Crystal	Symmetry	Case	Method	Remark	Result
amorphous SiOₓ with x = 1.75 (modelled as Si40O70)	-	one triplet O2 molecule, at one cell's lowest site, centred 3.24 Å from the nearest atom of the undisturbed glass, closest contact O to O 3.17 Å	r²SCAN+rVV10	not checked against measurements; the glass is a bond-switching model; the search can miss sites where the gas takes an electron or reacts	insertion energy (from the gas phase, negative when bound) -0.31 eV; ZPE term in the dissolution energy 0.01 eV
NbB2	P6/mmm	interstitial Li	optB86b-vdW on r²SCAN geometries	not checked against measurements; it pushes an atom of B off its site	E_sol(Li) vs. bulk Li 6.15 eV
TiTaN2	I41/amd	point defect Ge_{i}, an ordered alloy	PBEsol on r²SCAN geometries	not checked against measurements; it pushes an atom of N off its site	E_sol(Ge) vs. bulk Ge 9.56 eV
tantalum(III) nitride	P-62m	S bound to the N vacancy, S next to 5 Ta and 2 N, including the vacancy's formation, S taken from H2S with release of H2, removed N referred to the pure element	RPBE on rescaled r²SCAN geometries	not checked against measurements	solution energy without ZPE correction 3.96 eV; solution energy with zero-point vibrational energy (ZPVE) evaluated at the r2SCAN level 3.92 eV